Computed values

| compound | space group | method | shear modulus [GPa] | Young's modulus [GPa] | experiment |
|---|---|---|---|---|---|
| GdScO3 | Pnma | r2SCAN | 88 | 228 | - |
| monoclinic V2W2O11 | C2/m, no. 12 | r2SCAN+U+rVV10 | 62 | 162 | - |
| monoclinic YAl3O6 | C2/c, no. 15 | r2SCAN | 90 | 230 | - |
| Zr3SiS4 | R-3m | r2SCAN | 19 | 48 | - |
| Ba3LaZr4Sb4 | P4/nmm | r2SCAN | 16 | 39 | - |
| monoclinic ordered GaSb0.2As0.8 | P21, no. 4 | r2SCAN+rVV10 | 44 | 110 | - |
| orthorhombic W3Si5B | Cmcm, no. 63 | r2SCAN | 183 | 440 | - |
| monoclinic Cu2HgSnTe3Se | Cm, no. 8 | r2SCAN+rVV10 | 20 | 54 | - |
| cubic cadmium telluride | Pm-3n, no. 223 | r2SCAN+rVV10 | 7 | 20 | CdTe (F-43m): shear modulus = 14.2 GPa, Young's modulus = 38.1 GPa (literature aggregate value) |
| hexagonal ZrTaN3 | P63cm, no. 185 | r2SCAN | 94.3 | 249 | - |
| As7PO20 | P1 | r2SCAN | 74 | 181 | - |
| cubic Nb6IrSn | Pm-3, no. 200 | r2SCAN | 85 | 224 | - |
| tetragonal Al2GeO4F2 | P42/mnm, no. 136 | r2SCAN | 123 | 308 | - |
| monoclinic Ge5Se6 | C2/m, no. 12 | r2SCAN+rVV10 | 26 | 67 | - |
| rhombohedral neodymium aluminate | - | r2SCAN | 128 | 318 | - |
| monoclinic ordered FeAs0.25P0.75 | Pm, no. 6 | r2SCAN | 127 | 294 | - |
| hexagonal CaZn3Al2 | P6/mmm, no. 191 | r2SCAN | 44 | 108 | - |
| Bi2AsS2 | C2/m | r2SCAN+rVV10 | 23 | 57 | - |
| tetragonal CsSrRu4As4 | P4/mmm, no. 123 | r2SCAN | 33 | 84 | - |
| CaTh4Ge5 | I4/m | r2SCAN | 30 | 80 | - |
| triclinic CsTa8Te12 | P-1, no. 2 | r2SCAN+rVV10 | 15 | 36 | - |
| orthorhombic CdInAsTe | Pmc21, no. 26 | r2SCAN+rVV10 | 20 | 52 | - |
| tetragonal MgNiSiO4 | P4122, no. 91 | r2SCAN+U | 119 | 300 | - |
| cubic Mg2RhPd | Fm-3m, no. 225 | r2SCAN | 62 | 159 | - |
| B33 nitinol | - | r2SCAN | 45 | 124 | TiNi (austenite, Pm-3m): Young's modulus = 83 GPa; TiNi (phase not stated): shear modulus = 27 GPa (parent (austenite) phase) |
| tetragonal RbMgAs | P4/nmm, no. 129 | r2SCAN | 18 | 43 | - |
| hexagonal Sc2TaC2Br | P63/mmc, no. 194 | r2SCAN | 88 | 217 | - |
| NiTi11O24 | Immm | r2SCAN+U | 117 | 301 | - |
| monoclinic hafnium(IV) nitride | C2/m, no. 12 | PBEsol | 128 | 319 | - |
| monoclinic Cu7HgW8O32 | C2, no. 5 | r2SCAN+U | 33 | 91 | - |
| orthorhombic MgAl2GeP4 | Pmn21, no. 31 | r2SCAN | 42 | 107 | - |
| tetragonal NpZr2C2N | P4/nmm, no. 129 | PBEsol | 130 | 324 | - |